DFT (r2SCAN) gives Fe2Co3Si (space group P-3m1) a bulk modulus B of 213 GPa.
DFT (PBEsol) gives Sc2MgC (space group P3m1) a bulk modulus B of 63 GPa.
DFT (r2SCAN) gives Ba3Ca4H12Cl2 (space group P-6) a bulk modulus B of 40 GPa.
DFT (r2SCAN) gives Sc3As2Se (space group Immm) a bulk modulus B of 90 GPa.
r2SCAN+rVV10 predicts that LiTeOF5 (space group P1) has a bulk modulus B of 25 GPa.
r2SCAN+rVV10 gives monoclinic As2Se3 a bulk modulus B of 21 GPa. In experiments on As2Se3 (amorphous), the bulk modulus is 14.37 GPa (298 K, adiabatic).
r2SCAN+U gives Rb2CoTe3O12 (space group P-1) a bulk modulus B of 58 GPa.
DFT (r2SCAN) predicts that MgCoSi (space group P4/nmm) has a bulk modulus B of 112 GPa.